Computed values

gaseous SO2Cl, name: chlorodioxosulfur by CCSD(T)//ωB97X-D3(BJ) -> adiabatic electron affinity EA_ad 4.16 eV
AlHI⁻ formation by gas-phase elimination of atomic I from AlHI2⁻ by ωB97M-V//ωB97X-D3(BJ) (remark: not checked against measurements) -> E_diss at 0 K 2.78 eV
gaseous PbS2, name: lead disulfide by ωB97M-V//ωB97X-D3(BJ) -> S 3p component of the MO emptied upon vertical ionization 97 %, RMS radius of the orbital vacated by vertical ionization 2.4 Å
amorphous indium gallium zinc oxide with an atomic ratio of In:Ga:Zn = 2:2:1, O atom (bonded to 1 In and 2 Ga; 3.26 Å from the defect) at interstitial H (charge -1; as H on metal; nearest metals In at 1.7 Å, In at 3.1 Å, In at 3.2 Å, Ga at 3.4 Å and Ga at 3.5 Å) by HSE06 on r2SCAN geometries (remark: such values missed their lab check; a learned potential made the glass; usually not the lowest form at this charge; includes a lasting rearrangement of the glass) -> nuclear quadrupole coupling constant C_Q of ¹⁷O 5.92 MHz
ordered Ge0.25Si0.75 in P-4m2, palladium-on-silicon substitution (Pd_Si), ordered alloy, Wyckoff 1c, site NN: 4 Si, d_avg = 2.36 Å by r2SCAN with HSE06 band edges (remark: a charge may not be stable; this method missed its lab check) -> maximum stable charge state, q_max 2 e
a free-standing (001) film of 6 cation layers cut from brookite (Pbca) TiO2, indexed on a 9.2 × 5.4 × 5.1 Å cell, bare by one-shot HSE06 on r2SCAN+rVV10 orbitals and geometries (remark: this method missed its lab check; the k-mesh can miss a band edge) -> IE from the bulk valence band edge (two-face mean) 8.16 eV
dissociation of adsorbed CH2N into CH2* and N* on Al-terminated Al3Ta(110) by RPBE//rev-vdW-DF2 (remark: not checked against measurements) -> reaction energy at infinite separation of the adsorbed species -0.21 eV
amorphous indium gallium zinc oxide with an atomic ratio of In:Ga:Zn = 5:1:3, O atom (bonded to 2 In and 1 Ga; 3.22 Å from the defect) at an O vacancy (charge +2; the missing O was bonded to 3 In and 1 Zn; nearest metals In at 2.3 Å, In at 2.7 Å, Zn at 2.7 Å, In at 2.8 Å and In at 3.4 Å) by HSE06 on r2SCAN geometries (remark: such values missed their lab check; a learned potential made the glass; includes a lasting rearrangement of the glass) -> nuclear quadrupole coupling constant C_Q of ¹⁷O 5.49 MHz
interstitial H in amorphous In-Ga-Zn-O with an In:Ga:Zn atomic ratio of 3:1:2, averaged across samples by DD-PBE0 (remark: a learned potential made the glass; the activation energy is too high, to judge by measurements) -> effective long-range hopping barrier with the deepest site as energy zero, charge +1 1.29 eV
Ru(EtCp)2 adsorbed on hydroxylated wurtzite ZnO(10-10), with 3.0 terminal OH, 3.0 bridging OH and 3.0 H2O per nm², molecular adsorbate, areal density 0.75 nm⁻² by RPBE-D3//r2SCAN+rVV10 (remark: not checked against measurements) -> adsorption energy E_ads (negative = exothermic) -0.89 eV
an extra Cu atom in amorphous Y2Si2O7, charge +1, mean over cells by r2SCAN (remark: a learned potential made the glass) -> Bader net charge q_B of Cu at the top of the migration barrier 0.70 e, net spin moment at the migration saddle point 0 μB, nearest-neighbor distance of Cu at the transition state of migration 1.93 Å, transition-state strain energy of the glass matrix for migration 1.13 eV
reaction Si2* → 2 Si* on Al-terminated γ-TiAl(110) by RPBE//rev-vdW-DF2 (remark: the saddle has no imaginary mode on a rigid slab) -> energy barrier for the surface reaction from the adsorbed initial state 0.51 eV
gaseous XeF4, name: xenon tetrafluoride by r2SCAN-D4//ωB97X-D3(BJ) (remark: not checked against measurements) -> ionization energy without geometry relaxation 12.35 eV, adiabatic IP 12.20 eV, EA_v 1.33 eV, adiabatic electron affinity EA_ad 3.37 eV, vertical photodetachment energy of the anion 4.57 eV
ZnO in the wurtzite structure with 4.17% of its O atoms removed without charge compensation, σ = 0, Zn48O46 supercell, monodomain by r2SCAN+rVV10 (remark: not checked against measurements) -> C11 204 GPa, C12 124 GPa, C13 105 GPa, C33 204 GPa, C44 38 GPa
bare W(110) surface, reaction HfCl4 → HfCl3* + Cl* at a full inhibitor layer of 1,2-ethanedithiol (bound by ethanedithiol → C2H4* + 2 S* + H2; 2.0 per nm²), A = 1.48 nm², P = 10 Pa by transition-state theory on rev-vdW-DF2//r2SCAN+rVV10 (remark: not checked against measurements; an unconfirmed saddle; the inhibitors move aside, over an unknown barrier; the product can fall back, so it assumes a further step that takes 1 s; with estimated vibrations) -> log10 of the site-normalized net reaction rate in s⁻¹ at 150 °C, with competing channels neglected -4.4, log10 of the site-normalized net reaction rate in s⁻¹ at 250 °C, with competing channels neglected -6.3, log10 of the site-normalized net reaction rate in s⁻¹ at 350 °C, with competing channels neglected -7.5
near-interfacial V_O defect with one N atom added, a-Al2O3 on a-InGa3Zn2O8, 0.7 Å into the a-Al2O3 from interface 1 by HSE06 (remark: one site in one model) -> net magnetic moment (spin only) in charge state +1 0.00 μB, nearest-neighbour distance of the N atom (N–O), q = +1 1.534 Å, IAO charge on the nitrogen atom (q = +1) -0.61 e
β-trisilicon tetranitride in P63/m, interstitial titanium atom (Ti_i), net spin moment: 2 μB for charge 0, 1 μB for charge -1, metastable defect configuration for charge -1 by r2SCAN (remark: one charge is never the lowest (negative U); such values missed their lab check) -> emission FWHM at 0 K for hole capture in charge state -1 0.51 eV
α-cristobalite SiO2(101) with 4.9 single Si-OH groups per nm², etch step (*CH2)2(*O)SiF + CH3F(g) → (*CH2)(*O)SiF2 + *CH2(CH3) (CH3F breaking the Si-C back bond; CH2 in place of two of the site's O neighbours), periodic surface cell, 1.63 nm² in area by transition-state theory on ωB97M-V//r2SCAN+rVV10 with a CCSD(T) cluster correction (remark: r2SCAN+rVV10 missed its lab check on barriers) -> log10 of the rate in s⁻¹ at which a free site reacts over the barrier with the gas at 1 Torr, 25 °C -53.3, log10 of the rate in s⁻¹ at which a free site reacts over the barrier with the gas at 1 Torr, 250 °C -29.7, log10 of the rate in s⁻¹ at which a free site reacts over the barrier with the gas at 1 Torr, 600 °C -16.8, base-10 logarithm of the forward rate constant in s⁻¹ at 25 °C, with the adsorbed state as the initial state -49.9, base-10 logarithm of the forward rate constant in s⁻¹ at 250 °C, with the adsorbed state as the initial state -23.6, base-10 logarithm of the forward rate constant in s⁻¹ at 600 °C, with the adsorbed state as the initial state -9.6
Si-site Cl at the commensurate tetragonal WSi2(110)/TiN(111) heterointerface, N-terminated on the TiN side, Γ = 1/0.71 atoms/nm², 4:9 interface supercell, twisted by 0.2°, TiN lattice strained 1.2% and 0.4% by r2SCAN (remark: not checked against measurements; an idealized interface, with no sites tried inside the TiN) -> solute energy on the TiN fracture surface minus that on a substitutional site in bulk WSi2 -4.26 eV
a-InGaZnO4 cooled at a rate of 270 × 10¹² K/s, O atom (of a hydroxyl; neighbours Zn at 2.04 Å (which has 5 O), In at 2.22 Å (6 O); H at 0.972 Å; 0.97 Å from the defect) at interstitial H (charge +1; as a hydroxyl; nearest metals Zn at 2.5 Å, Ga at 2.6 Å, In at 2.6 Å, Zn at 2.9 Å and In at 3.1 Å) by LAK ΔSCF on r2SCAN geometries (remark: a learned potential made the glass; without the cell's charged background, about 0.2 eV higher per unit of positive charge) -> O 1s core-level binding energy shift relative to the O average in the defect-free film 1.02 eV
single aluminum adatom on a bare NiAl(110) surface by r2SCAN+rVV10 -> shortest interatomic distance to Ni at the top of the lowest hopping barrier 2.26 Å, height above the topmost atom of the clean surface at the saddle point of the lowest-barrier hop 2.11 Å, QTAIM (Bader) charge at the saddle point of the lowest-barrier hop 0.72 e, adatom spin moment magnitude (Hirshfeld) at the lowest-barrier hopping saddle point 0.00 μB
wurtzite GaN co-doped with Mg (25% of cation sites) and Ti (25% of cation sites), fully relaxed, single Ga24Mg12Ti12N48 SQS by r2SCAN (remark: not checked against measurements) -> kt² 5.5 %
gas-phase reaction CH3I → CH3 + I by a collision-limit estimate on ωB97M(2)//PBE0-D3(BJ) with Lindemann falloff (remark: not checked against measurements) -> log10 of the upper-bound rate coefficient in s⁻¹ (300 °C, 100 Pa N2 buffer gas) -9.5
otherwise adsorbate-free Si(001) 2×1 surface with one Ga atom in the subsurface directly under the adsorption site, reaction Cl* + H* → HCl(g) (recombinative desorption) at the two atoms of one dimer (Si-Cl and Si-H), slab model with a 2.36 nm² lateral cell by r2SCAN+rVV10 (remark: this method missed its lab check on barriers; a lower path may exist; no saddle was found) -> activation energy 2.82 eV
Si(111) with one H bonded to every outermost Si atom, etch step (*Si)SiHF2 + HF(g) → *SiH + SiHF3(g) (HF breaking the last Si-Si back bond), periodic surface cell, 1.15 nm² in area by transition-state theory on HSE06-D3(BJ)//r2SCAN+rVV10 (remark: r2SCAN+rVV10 missed its lab check on barriers) -> log10 of the rate in s⁻¹ at which a free site reacts over the barrier with the gas at 1 Torr, 25 °C -18.3, log10 of the rate in s⁻¹ at which a free site reacts over the barrier with the gas at 1 Torr, 250 °C -9.4, log10 of the rate in s⁻¹ at which a free site reacts over the barrier with the gas at 1 Torr, 600 °C -4.6, base-10 logarithm of the forward rate constant in s⁻¹ at 25 °C, with the adsorbed state as the initial state -12.7, base-10 logarithm of the forward rate constant in s⁻¹ at 250 °C, with the adsorbed state as the initial state -2.4
bare Ru(0001), Cl atom (in Cl3Mo; bonded to Mo, and to 2 Ru of the surface) of the adsorbed product of the step MoCl4* → MoCl3* + Cl* (earlier: MoCl5 dissociates at its bond to Cl), coverage 0.99 per nm² by r2SCAN ΔSCF on r2SCAN+rVV10 geometries (remark: not checked against measurements; the product may have lower forms) -> Cl 2p3/2 binding energy shift relative to Cl bonded to H in gas-phase HCl (work function of the adsorbate-free surface added) -3.64 eV, ΔBE_initial(Cl 2p3/2) vs. Cl bonded to H in HCl(g), with Φ of the adsorbate-free surface added 0.84 eV, final-state component ΔE_final of the Cl 2p3/2 shift from Cl bonded to H in HCl gas, after addition of the work function of the surface without adsorbate -4.48 eV
amorphous SiCN:H dielectric whose H atomic fraction is 39% (represented by Si36N22C28H54), reaction Si-H + H2O → Si-OH + H2 of one molecule with one Si-H bond, a single 1.49 Å bond taken as typical, Si under attack has 1 Si–H and 3 Si–C bonds, leaving H is bonded to 1 Si by transition-state theory on r2SCAN+rVV10 (remark: not checked against measurements; the glass is a bond-switching model; may be several orders of magnitude too high; no tunnelling or back reaction) -> lg k at 25 °C (rate constant k in s⁻¹, reactant molecule already beside the bond) -15.5, log10 of the rate in s⁻¹, normalized per bond, at the equilibrium gas loading for 1 bar and 25 °C -17.6
interstitial H near the interface of SiO2 on Si(110), 0.2 Å into the Si from interface 1, bonded to 1 Si at charge +1, bonded to 1 Si at charge -1, Fermi level at the VBM of Si, against H2 molecules by HSE06 (remark: one site in one model; its depth differs with its charge; not checked against measurements) -> formation energy, charge state -1 2.26 eV
6.25 cat.% La + 6.25 cat.% Al co-doped tetragonal ZrO2 (P42/nmc) with compensating O vacancies on 3.12% of O sites, fully relaxed, single Zr28La2Al2O62 SQS by HSE06 (remark: not checked against measurements; the tetragonal cell is distorted, and is tetragonal only on average) -> calculated VBM–CBM gap (counting any defect levels) 5.42 eV
Mo(110)-(2×1) with 0.5 ML of O in threefold hollow sites, C atom (in C2H5O; bonded to 3 H and C) of reacted Si(OEt)4 (split into C6H15O3Si (on Mo and O) and C2H5O (on Mo)), adsorption density 0.89 nm⁻² by r2SCAN+rVV10 (remark: other products may be lower) -> carbon–hydrogen bond length 1.09 Å, C–C bond length 1.51 Å, height above the topmost non-hydrogen atom of the adsorbate-free surface 2.3 Å
amorphous SiC:H dielectric whose H atomic fraction is 42% (represented by Si40C44H60), one HF molecule by rev-vdW-DF2 on r2SCAN+rVV10 geometries (remark: not checked against measurements; the glass is a bond-switching model) -> solution energy at the most stable site (relative to the free gas, negative if bound, median of 5 cells) -0.40 eV
hydrogen-free a-SiOC containing 9 at.% carbon (Si42C10O64 cell), reaction Si-C + NH3 → Si-NH2 + H-C of one molecule with one Si-C bond, at one 2.05 Å bond picked for a low transition state, with the attacked Si bonded to 2 O and 2 C, and the leaving C to 4 Si at angles of 100°, 101° and 113° to the bond, at the transition state by r2SCAN+rVV10 (remark: the glass is a bond-switching model) -> imaginary frequency ν‡ with the rest of the glass network frozen 911 cm⁻¹, separation between the Si under attack and the departing C 3.28 Å, separation between the Si under attack and the incoming molecule's N 1.78 Å, distance between the attacking molecule's nitrogen and the transferring hydrogen 1.24 Å, r(leaving C···transferred H) 1.48 Å